Computed values

RuCo2NiSi8 [Cmmm, No. 65] / PET-OMat-S (machine-learned potential) / lowest optical phonon at the zone centre (negative if imaginary) 58.83 cm⁻¹
ordered Si0.5Ge0.5 [P-6m2, No. 187], -0.5% biaxial strain in the (10-10) plane / PET-OMat-S (machine-learned potential) / lowest optical phonon at the zone centre (negative if imaginary) 73.97 cm⁻¹
InAuSb2 [P-4m2, No. 115] / MACE-MPA-0 (machine-learned potential) / lowest optical phonon at the zone centre (negative if imaginary) 31.56 cm⁻¹
Si2GeSn [P3m1], +3% biaxial strain in the (0001) plane, other dimensions held / PBE / lowest optical phonon at the zone centre (negative if imaginary) 61.21 cm⁻¹
LuBiAl2O6 [P4/mmm, No. 123], at 5 GPa / MACE-MPA-0+D3(BJ) (machine-learned potential) / lowest optical phonon at the zone centre (negative if imaginary) -257.9 cm⁻¹
Cd2HfTiO6 [I4/m, No. 87] / SevenNet-0 (machine-learned potential) / lowest optical phonon at the zone centre (negative if imaginary) -177.9 cm⁻¹
antifluorite Mg2Sn [Fm-3m], on the lattice of Mg2Pb / vdW-DF2 / lowest optical phonon at the zone centre (negative if imaginary) 132.7 cm⁻¹
PtAsF, sheet, +3% uniaxial strain in its plane, at right angles to a shortest lattice vector, other dimensions held / PBEsol / lowest optical phonon at the zone centre (negative if imaginary) 173.0 cm⁻¹